First-principles data

Hf at the Σ5 (001) twist grain boundary in fcc Cu, substituting for Cu 1.1 Å from the boundary plane, one solute atom per 0.64 nm²
functional: DFT (r2SCAN)
remark: this method missed its lab check; may depend strongly on the coverage
E_seg vs. substitutional solute in bulk Cu (E_seg < 0: segregation favored): -0.44 eV

Sn at the coincidence interface of Cu(111) with two sheets of 2H-MoS2, 1 solute per 1.04 nm², 19:12 surface unit cell match, twist angle 6.6°, MoS2 strain -0.2% and -0.2%
functional: rev-vdW-DF2
remark: not checked against measurements; an idealized interface, with no sites tried inside the MoS2
solute segregation energy to the lowest-energy site from a substitutional site in bulk Cu (negative if bound): -0.04 eV

Hf at the coincidence interface of Cu(111) with cubic (3C) SiC(111) terminated by Si, 1 solute per 0.72 nm², 13:9 surface unit cell match, twist angle 13.9°, SiC strain -1.4% and -1.4%
functional: DFT (r2SCAN)
remark: not checked against measurements; an idealized interface, with no sites tried inside the SiC
solute segregation energy to the lowest-energy site from a substitutional site in bulk Cu (negative if bound): -0.94 eV

In-segregated Cu(111)/wz-AlN(000-1) coincidence interface, N-terminated, 1 solute per 0.72 nm², 13:9 surface unit cell match, twist angle 13.9°, AlN strain -2.2% and -2.2%
functional: DFT-PBEsol
remark: not checked against measurements; an idealized interface, with no sites tried inside the AlN; the cell's two interfaces act on each other across the thin layer
solute segregation energy to the lowest-energy site from a substitutional site in bulk Cu (negative if bound): -0.98 eV

F at the coincidence interface of Cu(111) with Ta-terminated rock-salt TaN(111), substituting for Cu 0.2 Å from the interface plane, one solute atom per 0.72 nm², matched at 13:9 surface cells, rotated by 13.9°, TaN strained by -2.3% and -2.3%
functional: DFT (r2SCAN)
remark: not checked against measurements; an idealized interface, with no sites tried inside the TaN; the partner has distorted; the solute relaxes over 1 Å off that site
E_seg vs. substitutional solute in bulk Cu (E_seg < 0: segregation favored): -1.06 eV

antimony at the coincidence-lattice interface of copper (111) with the titanium-terminated (111) face of TiN, solute on the most compressed Cu site, one per 0.66 nm², 4:3 cell match, 30° rotation, TiN strain -2.4% and -2.4%
functional: DFT (r2SCAN)
remark: not checked against measurements; an idealized interface, with no sites tried inside the TiN
E_seg vs. substitutional solute in bulk Cu (E_seg < 0: segregation favored): -0.04 eV

interfacial Bi at coincident Cu(111)/Ti(0001), substituting on the most compressed Cu site, solute coverage 1 atom/0.66 nm², coincidence of 4:3 surface cells, twist angle 30°, in-plane strain in Ti of -0.6% and -0.6%
functional: DFT (r2SCAN)
remark: not checked against measurements; an idealized interface, with no sites tried inside the Ti
E_seg vs. substitutional solute in bulk Cu (E_seg < 0: segregation favored): -0.16 eV